First-principles data

According to r2SCAN on r2SCAN+rVV10 geometries, a surface O atom (bonded to 2 Ga, and to Si of the adsorbate; 0.1 Å above the adsorbate-free surface's top heavy atom) beside reacted SiCl4 (split into Cl2Si (on O) and 2 × Cl (on Ga)) on clean (010) surface of β-Ga2O3 (θ = 0.73 nm⁻²) (remark: the surface is metastable, as it has a lower form; other products may be lower) has a ground-state Bader charge of O of -1.46 e and a Bader charge of O with the core hole (hole charge included) of -0.88 e.
According to r2SCAN, Sr on Hf's site next to Zr on Hf's site in monoclinic HfO2 (P21/c) (charge -2) has a Bader charge of one O atom 4.3 Å from the defect center of -1.33 e.